First-principles data

Calculations on a sheet of B6C3Se2S with SevenNet-l3i5 (machine-learned potential) yield a highest zone-centre vibration of the computed cell of 930.0 cm⁻¹.

With PBE, we obtain for ZnCdSe2 (P-4m2) a highest zone-centre vibration of the computed cell of 187.8 cm⁻¹ and an energy of mixing from CdSe and ZnSe in the F-43m structure of 13.50 meV/atom.

Calculations on LiAlTe2 (I-42d) with PBEsol yield a highest zone-centre vibration of the computed cell of 336.7 cm⁻¹.

With PET-MAD-S 1.6 (machine-learned potential), we obtain for Si5C3Sn2 (Imm2, no. 44) a highest zone-centre vibration of the computed cell of 841.0 cm⁻¹.

With PBEsol, we obtain for rock-salt ScN (Fm-3m) a highest zone-centre vibration of the computed cell of 536.2 cm⁻¹.

With GFN1-xTB (tight binding), we obtain for zinc-blende SiGe (F-43m) a highest zone-centre vibration of the computed cell of 332.1 cm⁻¹ and an energy of mixing from Ge and Si in the Fd-3m structure of -50.24 meV/atom.

Calculations on HfZrSn2O8 (I-4, no. 82) with MACE-MPA-0 (machine-learned potential) yield a highest zone-centre vibration of the computed cell of 693.1 cm⁻¹.

Calculations on K4Se3S3 (P1, no. 1) with r2SCAN+D3(BJ) yield a highest zone-centre vibration of the computed cell of 457.7 cm⁻¹ and an energy of mixing from K2S3 and K2Se3 in the Cmc21 structure of 26.66 meV/atom.

With PBEsol, we obtain for B2 IrAl (Pm-3m) a highest zone-centre vibration of the computed cell of 347.7 cm⁻¹.

Calculations on potassium germanium iodide (R3m, no. 160) with PBEsol yield a highest zone-centre vibration of the computed cell of 165.5 cm⁻¹.

Calculations on Pb2HfZrO6 (Imm2, no. 44) with MACE-MPA-0 (machine-learned potential) yield a highest zone-centre vibration of the computed cell of 761.4 cm⁻¹.

Calculations on aluminum monoselenide (C2/m, no. 12) with r2SCAN+D3(BJ) yield a highest zone-centre vibration of the computed cell of 471.5 cm⁻¹.

Calculations on Sn2Sb2SeTe4 (Cm, no. 8) with PET-OMat-S (machine-learned potential) yield a highest zone-centre vibration of the computed cell of 150.8 cm⁻¹.

With PBE, we obtain for SiGe3 (P-4m2, no. 115) a highest zone-centre vibration of the computed cell of 382.6 cm⁻¹ and an energy of mixing from Si and Ge in the Fd-3m structure of 17.05 meV/atom.

With GFN1-xTB (tight binding), we obtain for Si3Ge5 (P-43m, no. 215) a highest zone-centre vibration of the computed cell of 325.7 cm⁻¹ and an energy of mixing from Si and Ge in the Fd-3m structure of -46.22 meV/atom.

With PET-OMat-S (machine-learned potential), we obtain for Ni6CuInAu4 (Pmm2, no. 25) a highest zone-centre vibration of the computed cell of 270.0 cm⁻¹.

Calculations on LiNbO3-type nickel titanium oxide with PET-OMat-S (machine-learned potential) (remark: not the ground state) yield a highest zone-centre vibration of the computed cell of 755.0 cm⁻¹.

With SevenNet-0 (machine-learned potential), we obtain for K2La2Si3CO12 (Pm) a highest zone-centre vibration of the computed cell of 1504 cm⁻¹.

With LDA, we obtain for rock-salt CaTe (Fm-3m) a highest zone-centre vibration of the computed cell of 182.8 cm⁻¹.

With MACE-MPA-0 (machine-learned potential), we obtain for NGO (R-3c, no. 167) a highest zone-centre vibration of the computed cell of 676.6 cm⁻¹.

With PBEsol, we obtain for CdHgSSe (P3m1, no. 156) a highest zone-centre vibration of the computed cell of 262.4 cm⁻¹.

Calculations on Ge4Bi3SbTe10 (Pm, no. 6) with MACE-MPA-0 (machine-learned potential) yield a highest zone-centre vibration of the computed cell of 157.9 cm⁻¹ and an energy of mixing from Ge2Sb2Te5 and Ge2Bi2Te5 in the Cm structure of 0.574 meV/atom.

Calculations on BaSrHf2O6 (Cmmm, no. 65) with r2SCAN yield a highest zone-centre vibration of the computed cell of 801.7 cm⁻¹.

Calculations on InAlGa4As6 (P3m1) with GFN1-xTB (tight binding) yield a highest zone-centre vibration of the computed cell of 337.1 cm⁻¹ and an energy of mixing from InGa5As6 and InAl5As6 in the P3m1 structure of -24.64 meV/atom.

Calculations on Ta3Nb2VN6 (P3, no. 143) with MACE-MPA-0 (machine-learned potential) yield a highest zone-centre vibration of the computed cell of 600.5 cm⁻¹ and an energy of mixing from TaVN2 and TaNbN2 in the P-6 structure of 11.98 meV/atom.

Calculations on a sheet of AlB2N3 with r2SCAN yield a highest zone-centre vibration of the computed cell of 1199 cm⁻¹.

With MACE-MPA-0 (machine-learned potential), we obtain for InGa3O6 (R3, no. 146) a highest zone-centre vibration of the computed cell of 624.9 cm⁻¹.

With MACE-MPA-0 (machine-learned potential), we obtain for CaRuO3 (I4/mcm) a highest zone-centre vibration of the computed cell of 661.3 cm⁻¹.

With GFN1-xTB (tight binding), we obtain for Al3GaP4 (P-43m, no. 215) a highest zone-centre vibration of the computed cell of 368.9 cm⁻¹ and an energy of mixing from AlP and GaP in the F-43m structure of -35.34 meV/atom.

With PET-OMat-S (machine-learned potential), we obtain for In3AsSbP (Cmc21, no. 36) a highest zone-centre vibration of the computed cell of 253.7 cm⁻¹.

Calculations on AlInGa2As4 (P-42m, no. 111) with r2SCAN yield a highest zone-centre vibration of the computed cell of 351.2 cm⁻¹ and an energy of mixing from InGa3As4 and Al3InAs4 in the P-43m structure of 2.256 meV/atom.

Calculations on Pb2TeS (P4/mmm, no. 123) with SevenNet-l3i5 (machine-learned potential) yield a highest zone-centre vibration of the computed cell of 93.45 cm⁻¹.